Simulation summary

DFT (r2SCAN) predicts that Mg2Zn2SnPbO8 in C2/m (lattice fixed to that of Mg2Zn2SnGeO8) (remark: without LO-TO splitting) has a top optical phonon of 700 cm⁻¹.
In the lab, unstrained ZnSe (zincblende, F-43m) shows a band gap of 2.7 eV (298 K). hybrid DFT (HSE06) predicts that ZnSe (zinc selenide) in P3m1 (lattice fixed to that of ZnS) has a computed band gap of 3.17 eV.
Measurements on Ga2Se3 (phase not stated) find a formation enthalpy of -406 kJ/mol (298 K, emf cell). DFT (LDA) gives Ga2Se3 (gallium(III) selenide) in Cm an energy of formation of -0.54 eV per atom.
hybrid DFT (HSE06) predicts that MgZn7O8 in P3m1 has a computed smallest direct gap of 2.819 eV.